Calculated properties

We ran RPBE//rev-vdW-DF2 on adsorbed SiFCH3 on Si-terminated Mo3Si(110) (remark: the same calculation in rev-vdW-DF2 missed its lab check) and found that its reaction energy of formation from gaseous CH4, SiH4, HF and H2 is -0.99 eV. We ran harmonic transition-state theory on optB88-vdW//rev-vdW-DF2 on the surface step CH3C(O)CHC(CH2)O* + O* → CH2C(O)CHC(CH2)O* + OH* on the (10-15) face of ruthenium (remark: the same calculation in rev-vdW-DF2 missed its lab check on barriers) and found that its log10 of the forward rate constant in s⁻¹ at 200 °C, per site at unit coverages is -2.3, its log10 of the forward rate constant in s⁻¹ at 300 °C, per site at unit coverages is 0.2, its log10 of the forward rate constant in s⁻¹ at 400 °C, per site at unit coverages is 1.9 and its 300 °C reverse rate constant per site at unit coverages, log10(k/s⁻¹) is -1.1. When MoO2Cl2 adsorbed on a full inhibitor layer of butylphosphonic acid (bound by BuPO3H2 + H* → PC4H10O3* + H2; 5.1 per nm²), less one molecule per cell, on 2×1-reconstructed Si(100) with both atoms of each dimer terminated by one H apiece (in-plane cell area 1.18 nm²) is calculated with transition-state theory on optB88-vdW//r2SCAN+rVV10 (remark: not checked against measurements; with estimated vibrations), the Arrhenius activation energy for molecular desorption (400 °C) is 0.87 eV, the 250 °C rate constant for desorption as the intact molecule, as log10(k/s⁻¹) is 9.0, the 400 °C rate constant for desorption as the intact molecule, as log10(k/s⁻¹) is 10.9 and the 550 °C rate constant for desorption as the intact molecule, as log10(k/s⁻¹) is 12.1. When the reaction Si3H8* → SiH3SiH2* + SiH3* on Si-terminated C54-TiSi2(111) precovered with 8.8 Si per nm² (slab cell with a surface area of 1.36 nm²) is calculated with optB88-vdW//rev-vdW-DF2 (remark: the same calculation in rev-vdW-DF2 missed its lab check on clean surfaces' barriers), the forward activation barrier from the adsorbed reactant is 0.99 eV, the activation energy of the reverse reaction from the separately adsorbed products is 1.79 eV and the transition-state level on the energy profile, with the gas-phase reactant as zero is 0.37 eV.